First-principles data

Calculations on Cs16TeF15 in Fm-3m with r2SCAN yield a calculated density of 4.98 g cm⁻³, an energy relative to competing phases of 153 meV atom⁻¹, an atomisation energy per atom of 3.41 eV/atom and a N(E$_F$) of 0.00 per eV per atom.

Calculations on tetragonal Pd$_4$DyP$_3$ in P4/mmm with r2SCAN (remark: 4f moments left out) yield a magnetic moment of 0.0 μB per atom.

Calculations on CsCl-type CoTi with r2SCAN yield an elongation of the crystal's equilibrium form of 1, an ECS flatness of 1, a mean surface energy of the equilibrium morphology of 2.345 J/m2, a formation energy E$_f$ of 5 nm NPs of -0.155 eV/atom and a sphericity Ψ of the equilibrium particle shape of 0.93.

Calculations on monoclinic Zn$_3$Au$_9$Na in C2/m with r2SCAN yield an E$_{form}$ of -0.2 eV/atom.

With the study of a defect in DD-RSH-CAM (on r²SCAN's structures), we obtain for interstitial Se in BaSrO2 in R-3m a depth of the defect donor level below the conduction band edge (DD-RSH-CAM functional) of 3.18 eV, an E$_A$ − E$_{VBM}$ of the defect (DD-RSH-CAM) of 3.87 eV and a min(E$_T$ − E$_V$, E$_C$ − E$_T$) for the deepest defect level in DD-RSH-CAM of 2.19 eV.

Calculations on monoclinic Pd$_6$Mg$_5$Sc in P2/m with r2SCAN yield a B$_0$ of 105 GPa.

Calculations on hexagonal SnTi$_4$N$_3$ in P6$_3$/mmc with r2SCAN yield a volume per atom of 12 Å^3/atom.

With r2SCAN, we obtain for the Br interstitial in orthorhombic Lu$_2$CaO$_4$ in Pnma (remark: with one O atom pushed out of its site, with the framework broken) a binding energy for single-Br insertion of -3.96 eV.

Calculations on hexagonal HfNi$_2$Si in P6$_3$/mmc with r2SCAN yield an E$_{form}$ of -0.8 eV/atom.

Calculations on tetragonal TaTiCrO$_6$ in P4$_2$nm (u: Cr 3) with r²SCAN+U with 3 eV on Cr yield a η$_{OER}$ of 0.54 V, a reaction Gibbs energy ΔG of the OH-to-O step of 1.77 eV and a free energy of adsorption ΔG$_{ads}$ of OH of 1.17 eV.

With r²SCAN+rVV10, we obtain for monoclinic Ga$_5$As$_3$Te$_3$ in Cm an E$_{form}$ of -0.4 eV/atom.

Calculations on TaMoO5 in C2/c with r²SCAN+U yield a rigidity modulus of 92 GPa and a modulus of elasticity of 240 GPa.